Calculated properties

According to r2SCAN, a scandium-on-niobium substitution in NbSi2 in P6222, #180 has a Bader charge of Sc of 1.39 e, a magnetic moment of Sc of 0 μB, a relaxation volume of 4.0 Å³, a shortest Sc-Si distance of 2.63 Å and a shortest Sc-Nb distance of 3.25 Å.
According to r2SCAN, an extra Sc atom in porous organosilicate dielectric (SiCOH) with 2 CH3 : 3 Si (charge state q = +2, lowest-energy site per supercell, averaged over supercells) (remark: the glass is a bond-switching model) has a Bader charge of Sc of 1.64 e and a net spin moment of 1 μB.
According to r2SCAN, a scandium-on-palladium substitution in Pd2Si in P-62m, #189 (lowest-energy inequivalent site) has a Bader charge of Sc of 1.66 e, a magnetic moment of Sc of 0 μB, a relaxation volume of 6.1 Å³, a shortest Sc-Pd distance of 2.77 Å and a shortest Sc-Si distance of 2.84 Å.